BN in F-43m, Ni on B's site, charge -1, spin 1, about Cs symmetry, nucleus: N with 3 B at 1.49 to 1.51 Å and 1 Ni at 1.81 Å, 1.81 Å from the atom with the most spin by DD-PBE0 on HSE06 geometries => ¹⁴N isotropic hyperfine coupling constant 4.35 MHz, axial part b of the ¹⁴N hyperfine interaction (A∥ = a$_{iso}$ + 2b) 2.91 MHz, ¹⁴N nuclear quadrupole coupling constant -1.79 MHz, Voronoi spin population of the atom 0.091 electrons
H_i near the SiO$_{2}$/Si$_{0.75}$Ge$_{0.25}$(110) interface, Si$_{0.75}$Ge$_{0.25}$ coherently strained to Si, d = 0.2 Å from interface 1 into Si$_{0.75}$Ge$_{0.25}$, q = +1: 1 Si neighbours, q = -1: 1 Si neighbours by HSE06 (remark: one site in one model; its rebonding leaves an atom further out short of a bond; its depth differs with its charge; this method missed its lab check) => (+1/-1) charge transition level above the VBM of Si$_{0.75}$Ge$_{0.25}$ 0.67 eV, E$_{C}$ − E$_{t}$ (+1/-1, Si$_{0.75}$Ge$_{0.25}$) 0.23 eV, E(+1/-1) − E$_{V}$, with E$_{V}$ of amorphous SiO$_{2}$ 4.48 eV, (+1/-1) charge transition level below the CBM of amorphous SiO$_{2}$ 2.99 eV
subsurface interstitial O under the N-terminated ε-TaN(10-11) surface, the most weakly bound atom of an adsorbed layer of 4.8 O atoms/nm² (4 per cell), with the others left on the surface, most stable site 2.15 to 4.3 Å deep by rev-vdW-DF2 => signed vertical distance of O above the clean slab's top atoms -3.88 Å, r(O–nearest Ta) 2.04 Å, r(O–nearest N) 2.38 Å, shortest distance from this oxygen atom to another oxygen atom of the layer 4.53 Å, atoms-in-molecules (AIM) charge of oxygen -1.18 e
a-In–Ga–Zn–O with cation ratio In:Ga:Zn = 1:1:4, O atom (bonded to 2 In and 2 Zn; 2.58 Å from the defect) at an O vacancy (charge +2; the missing O was bonded to 1 In, 1 Ga and 2 Zn; nearest metals Zn at 2.6 Å, In at 2.6 Å, Ga at 2.7 Å, Zn at 2.8 Å and Ga at 3.2 Å) by r2SCAN (remark: not checked against measurements; a learned potential made the glass; without the cell's charged background, about 0.2 eV higher per unit of positive charge; with the core hole its sign may differ) => initial-state O 1s core-level binding energy shift relative to the O average in the defect-free film 1.32 eV, defect-induced initial-state shift in the O 1s binding energy of the same atom 0.53 eV
gas-phase formation of Hf(NH$_{2}$)$_{4}$ and CH$_{3}$OH from Hf(CH$_{3}$O)(NH$_{2}$)$_{3}$ and NH$_{3}$ by protonolysis by PW6B95-D3(BJ)//ωB97X-D3(BJ) (remark: the same calculation in ωB97M-V missed its lab check on transition metals' reaction enthalpies) => enthalpy change of the reaction at 298 K 79.4 kJ mol⁻¹
the aqueous conversion of [Hg(C3H4N2)2(H2O)2]²⁺ (distorted seesaw, singlet, ligand bound by 2 ring N, protonated at ring N ×2) to [Hg(C3H4N2)2(H2O)]²⁺ (T-shaped, singlet, ligand bound by 2 ring N, protonated at ring N ×2), balanced by liquid water; ligand, in any protonation state: pyrazole by ωB97M-V/SMD//B3LYP-D4 with no outer waters (remark: not checked against measurements) => standard Gibbs energy change at 25 °C 3.1 kJ mol⁻¹
amorphous InGaO_x (In/Ga = 2/1), O atom (bonded to 2 In and 1 Ga; 3.23 Å from the defect) at interstitial H (charge +1; as a hydroxyl; nearest metals In at 2.3 Å, In at 2.5 Å, In at 2.8 Å, In at 2.8 Å and In at 2.8 Å) by r2SCAN (remark: not checked against measurements; a learned potential made the glass; without the cell's charged background, about 0.2 eV higher per unit of positive charge; with the core hole its sign may differ) => initial-state O 1s core-level binding energy shift relative to the O average in the defect-free film -0.46 eV, defect-induced initial-state shift in the O 1s binding energy of the same atom -0.05 eV
CH$_{3}$C adlayer on the Ir(100) surface, 1.19 nm² surface supercell by rev-vdW-DF2 => φ (coverage 10.1 nm⁻²) 3.17 eV, average net Bader charge on each adsorbate at 10.1 nm^-2 -0.32 e